Computed values

DFT-r2SCAN run on tantalum diboride (TaB2) (P6/mmm), beryllium substituting for tantalum finished: Bader charge on Be = 1.68 e, magnetic moment on the Be atom = 0 μ_B, defect relaxation volume = -2.6 Å3, d_min(Be-B) = 1.99 Å, d_min(Be-Ta) = 2.48 Å